Simulation summary

1. α-cristobalite SiO2 (101) with silanol number α_OH = 4.9 nm⁻² (single silanols), Cl atom (in Cl2H2HfN; bonded to Hf; one of 2 alike) of the adsorbed product of the step O-HfCl3* + NH3 → O-HfCl2(NH2)* + HCl (earlier: HfCl4 binds at O-H and loses Cl as HCl), surface coverage 0.61 nm⁻²: HSE06 ΔSCF on r2SCAN+rVV10 geometries (remark: its lab check passed, but had no case like this; the product may have lower forms) Cl 2p3/2 binding energy (referenced to the vacuum level of the adsorbate-free surface, calibrated to one measured line) 204.79 eV